r2SCAN on r2SCAN+rVV10 geometries predicts that a surface Mo atom (bonded to O and 10 Mo, and to Cl of the adsorbate; 1.1 Å below the adsorbate-free surface's top heavy atom; one of 3 alike) beside the adsorbed product of the step HfCl4 → HfCl3* + Cl* on O-covered Mo(110) (0.50 ML, threefold sites, 2×1) (0.89 nm⁻² coverage) (remark: the product may have lower forms) has a Bader effective charge of molybdenum in the ground state of 0.51 e, a Q_Bader of Mo (final state, incl. core-hole charge) of 0.06 e and a spread of the Mo 3d5/2 initial-state shifts across like atoms (highest minus lowest) of 0.14 eV. r2SCAN on r2SCAN+rVV10 geometries predicts that a Mo atom (bonded to 2 O and 2 Cl, and to 2 O of the surface) of intact adsorbed MoO2Cl2 on clean monoclinic HfO2(001) slab (0.95 nm⁻² coverage) (remark: the surface is metastable, as it has a lower form; partly dissociated, with a bond stretched by over 18%; at best metastable, as a reacted form is lower; a bond of the surface opens; less sure, as electrons probably drifted into a level that the hole pulls down) has a Q_Bader of Mo (final state, incl. core-hole charge) of 2.34 e and an adsorbate's uptake of Bader electrons in response to core ionisation (overstates the charge transfer) of 0.48. DFT (r2SCAN) gives a carbon–vacancy defect pair (C(S)–Vac(S)) in molybdenite (molybdenum disulfide) (P63/mmc, no. 194) (2H polytype, at the measured lattice, charge 0, atom: Mo with 1 C at 1.96 Å and 4 S at 2.38 Å, 2.0 Å from the defect) a ground-state partial charge on molybdenum from Bader analysis of 1.30 e and a Mo Bader charge variation ΔQ with respect to the perfect lattice of 0.04 e. r2SCAN on r2SCAN+rVV10 geometries gives a Mo atom (in Cl4Mo; bonded to 4 Cl, and to N of the surface) of the adsorbed product of the step N-H* + MoCl5 → N-MoCl4* + HCl on β-Si3N4(0001) slab terminated by 6.0 NH2 and 6.0 NH per square nanometer of surface (0.67 nm⁻² coverage) (remark: the product may have lower forms) a Bader effective charge of molybdenum in the ground state of 2.06 e, a Q_Bader of Mo (final state, incl. core-hole charge) of 1.76 e, a ground-state local spin moment of Mo of 0.88 Bohr magnetons, a m_spin at the Mo site (core hole present) of 0.82 Bohr magnetons and an adsorbate's uptake of Bader electrons in response to core ionisation (overstates the charge transfer) of 0.58.